Within r²SCAN shifted to the HSE06 gap, Li6CrF12 (R-3) is found to have a refractive index perpendicular to the c axis at 589 nm of 1.02 and a refractive index at 589 nm for light polarized along c of 2.73. RbBa2MnCl8 (P-1) was studied in r²SCAN+U+rVV10 shifted to the HSE06 gap, where its refractive index at 589 nm in a direction 29° from the b axis equals 1.67, its refractive index (589 nm, 34° from c) equals 1.91 and its real part of the refractive index at 589 nm with the electric field 26° off the a axis equals 2.37. Within r²SCAN+rVV10 shifted to the HSE06 gap, C4H8N2O3 (P21) is found to have a refractive index along the b axis at 589 nm of 1.53, a refractive index (589 nm, 14° from c) of 1.66 and a real part of the refractive index at 589 nm with the electric field 16° off the a axis of 1.76. Within r²SCAN shifted to the HSE06 gap, Li2Mg3H8 (Cmce) is found to have a refractive index for 589 nm light polarised parallel to the a-axis of 1.82, a refractive index along the b axis at 589 nm of 1.81 and a refractive index at 589 nm for light polarized along c of 1.81.